Simulation summary

When neutral H at an interstitial site in MnGaAl in P4_2/mmc (24-atom cell, from the pure elements) is calculated with r2SCAN, the defect formation energy is 0.36 eV.
When Sc6BiO12 in R-3 is calculated with r2SCAN, the density of states N(E) averaged over approximately E_F ± 0.4 eV is 0.574 states/eV per atom.
We ran HSE06 on a Pd atom occupying a Zr lattice site in cubic ZrN (1 in 16) and found that its density of states N(E) averaged over approximately E_F ± 0.4 eV is 0.257 states/eV per atom.
When a Mn atom occupying a Si lattice site (next to 3 Ge and 1 Si) in ordered Si0.5Ge0.5 in Cm (1 in 18) is calculated with AM05, the net spin magnetisation per cell is 3 μB and the largest on-site spin moment is 3.476 μB.